DFT results

HSE06 gives w-AlN:Sc with Sc at 45.8% of cation sites (unstressed, disorder represented by a single Al26Sc22N48 quasirandom cell) a longitudinal wave velocity along the c axis at constant electric displacement of 8.04 km/s. r2SCAN+rVV10 gives w-ZnO:Mg with Mg at 16.7% of cation sites ((0001) thin film under -1% biaxial strain, one quasirandom Zn40Mg8O48 supercell) (remark: not checked against measurements) a longitudinal wave velocity along the c axis at constant electric displacement of 6.89 km/s. r2SCAN+rVV10 predicts that scandium-doped wurtzite GaN (25% of cation sites) with dopants only in alternate basal planes (supercell of Ga36Sc12N48, σij = 0 for all components) (remark: not checked against measurements) has a longitudinal wave velocity along the c axis at constant electric displacement of 7.55 km/s. LDA predicts that w-ZnO:Mg with Mg at 66.7% of cation sites (unstressed, disorder represented by a single Mg32Zn16O48 quasirandom cell) (remark: not checked against measurements) has a longitudinal wave velocity along the c axis at constant electric displacement of 7.30 km/s. LDA predicts that w-GaN:Sc with Sc at 8.33% of cation sites ((0001) thin film under -1% biaxial strain, one quasirandom Ga44Sc4N48 supercell) (remark: not checked against measurements) has a longitudinal wave velocity along the c axis at constant electric displacement of 7.97 km/s. r2SCAN gives wurtzite Zn0.67Mg0.33O with Y on 12.5% of the cation sites and compensating vacancies on 6.25% of the cation sites (stress-free, one quasi-random Zn23Mg16Y6O48 cell) (remark: not checked against measurements) a longitudinal wave velocity along the c axis at constant electric displacement of 6.06 km/s. r2SCAN+rVV10 predicts that wurtzite AlN with Zn on 8.33% of the cation sites and Zr on 8.33% of the cation sites ((0001) film at +1% biaxial strain, one quasi-random Al40Zn4Zr4N48 cell) (remark: not checked against measurements) has a longitudinal wave velocity along the c axis at constant electric displacement of 9.44 km/s. LDA predicts that wurtzite ZnO doped with Y (8.33% of cation sites), charge-compensated by cation vacancies (4.17% of cation sites) (unstressed, disorder represented by a single Zn42Y4O48 quasirandom cell) (remark: not checked against measurements) has a longitudinal wave velocity along the c axis at constant electric displacement of 5.96 km/s.